Relaxed structures from a DFT study of the gas-phase ligand exchange TaH3I2 + SiH4 → TaH4I + SiH3I

They can include metastable forms and fragments. Learned potentials proposed many of the starting structures.

The products' complex (7 H, 2 I, 1 Si and 1 Ta atoms, singlet), relaxed in ωB97X-D3(BJ):
11
pbc="F F F"
Ta -0.978 -0.099 -0.526
H -1.433 -0.616 1.079
H -0.575 1.554 -0.909
H -1.927 1.044 0.367
I -2.582 -0.973 -2.395
I 0.726 -2.32 0.134
Si 1.452 0.019 0.579
H 0.703 0.21 -1.077
H 2.626 0.557 -0.138
H 1.874 -0.148 1.995
H 0.114 0.773 0.891
